DFT results

## monoclinic fluorobenzoic acid in P21
r2SCAN+rVV10 results
volume: 9.4 Å^3/atom

## tetragonal oxygen in P42/mnm, at 4 GPa
DFT-LDA results
highest spin moment of any atom: 0.590 μB

## hexagonal Al2CuAgO4 in P-6m2
GGA-PBEsol results
elastic tensor component C33: 535.3 GPa
elastic tensor component C44: 25.97 GPa
isotropic Poisson ratio (VRH): 0.323

## triclinic C7H6N4Se3 in P-1
AK13 results
remark: doubtful
conduction-band effective mass: 3.96 m₀

## tetragonal RbAuC2 in P4/mmm
SOGGA11 results
remark: doubtful: it relaxed to a cell whose proportions differ from the given one's by over 8%
modulus of rigidity (Hill average): 12.46 GPa
VRH-averaged elastic modulus E: 32.13 GPa
elastic tensor component C11: 21.90 GPa
elastic tensor component C12: 6.28 GPa
elastic tensor component C13: 1.39 GPa

## orthorhombic Cr3Ru in Cmcm
PET-OMat-S (machine-learned potential) results
volume: 12.3 Å^3/atom

## Mn3As2O8 in P-1
r²SCAN results
remark: not the ground state
direction-averaged hole mass mh (harmonic mean): 1.923 m₀
highest spin moment of any atom: 4.325 μB

## tetragonal MoIr3Al2 in P4/mmm
GGA-PBEsol results
E_f: -0.69 eV atom⁻¹

## monoclinic tellurium dioxide in C2/c, shear strain of +3% between the [100] and [010] directions
r2SCAN+D3(BJ) results
direction-averaged hole mass mh (harmonic mean): 0.985 m₀
energy relative to the unstrained structure: 0.789 meV per atom
shear stress: 0.536 GPa

## AlNbO4 in P2/c
GGA-PBEsol results
conduction-band effective mass: 1.34 m₀

## C15 ScNi2
MACE-MPA-0 (machine-learned potential) results
longitudinal sound velocity vl (polycrystalline): 5.772 km/s
aggregate shear-wave velocity VS: 3.111 km/s
elastic Debye temperature θD: 432.5 K

## monoclinic Y2Sc2InN5 in C2
GGA-PBEsol results
photon energy at which the absorption coefficient reaches 10 μm⁻¹: 1.855 eV
R(589 nm): 33.83 %
refractive index at 589 nm: 3.640
k at 589 nm: 0.687
refractive index at 193 nm: 2.387
k at 193 nm: 1.932

## trigonal MnCr2O8 in P-3, up-up-down magnetic order
HSE results
calculated VBM–CBM gap: 2.85 eV

## orthorhombic calcium strontium orthosilicate in Cmcm
r²SCAN results
E_f: -3.13 eV atom⁻¹

## orthorhombic La2YMn4Sn4 in Immm, at 2 GPa
GGA-PBEsol results
remark: not the ground state
volume: 21.5 Å^3/atom

## tetragonal BaSrCo4P8 in P4/mmm
DFT-LDA results
density of electronic states g(E) within roughly 0.4 eV on either side of the Fermi level: 0.559 states/eV per atom